Calculated properties

Calculations on the band of the Si-O stretch of OH bonded to Si and Zn (one mode per cell) at the reacting site before the step Zn-O-H* + Hf(NMe2)4 → Zn-O-Hf(NMe2)3* + HNMe2 (earlier: ZnMe2 binds at O-H and loses Me as CH4, then H2O replaces the grafted group's Me with OH, releasing CH4) on α-cristobalite SiO2(101) slab bearing 4.9 single silanols (≡Si-OH) per square nanometer of surface (1.6 nm² cell) with rev-vdW-DF2 yield a mean length of the bonds involved in the stretch of 1.672 Å.